First-principles data

bare InP (110) surface, reaction H2S(g) → SH* + H* (dissociative adsorption; SH goes to the In atom and H to the P atom) at two top atoms that surface each other across a trough (bare In and bare P), cell area 1.47 nm² | HSE06-D3(BJ)//r²SCAN+rVV10 (remark: r2SCAN+rVV10 missed its lab check on barriers) | activation barrier (from the adsorbed state) 0.25 eV | transition-state energy (relative to the separated reactants) -0.72 eV | reverse barrier 0.31 eV
otherwise hydrogen-covered 4H-SiC(0001̄), reaction C2H2(g) → C2H2* (addition to dangling bonds; one C atom bonds to each site) at two neighbouring top atoms (bare C and bare C), 0.98 nm² supercell | RPBE//r²SCAN+rVV10 (remark: r2SCAN+rVV10 missed its lab check on barriers; a spin crossing wasn't calculated; its electronic state is in doubt) | activation barrier (from the adsorbed state) 0.35 eV | transition-state energy (relative to the separated reactants) 0.36 eV | reverse barrier 4.21 eV